Simulation summary

crystal, symmetry, system, theory, result
rhombohedral Bi2SSeTe, "R3m, rhombohedral", "atomically thin sheet, 3 ML", HSE06@PBE, theoretical smallest direct gap 0.508 eV
Ta2GaC MAX phase, P63/mmc, "(10-10) surface, 5.4 Å film", DFT (PBEsol), mean NN distance 2.268 angstrom; vertical distance between the film's topmost and bottommost nuclei 5.530 angstrom; shortest interatomic distance 2.124 angstrom